Computed values

transition-state theory with Eckart tunneling on PBE0-D3(BJ)//ωB97X-D3(BJ) run on bimolecular oxidative-addition reaction between Mo(CH₂CHCHCH₂)₂(g) and NH₃(g) producing MoH(CH₂CHCHCH₂)₂(NH₂)(g) (remark: the same calculation in ωB97M-V missed its lab check on rates; needs a change of spin, so may be far slower; another path, which needs no crossing of spins, may set the rate; may be far slower at low pressure) finished: log10 k (k in cm³ molecule⁻¹ s⁻¹, 100 °C, singlet path, high-pressure limit) = -17.2, log10 k (k in cm³ molecule⁻¹ s⁻¹, 200 °C, singlet path, high-pressure limit) = -16.8, log10 k (k in cm³ molecule⁻¹ s⁻¹, 300 °C, singlet path, high-pressure limit) = -16.5, log10 k (k in cm³ molecule⁻¹ s⁻¹, 400 °C, singlet path, high-pressure limit) = -16.2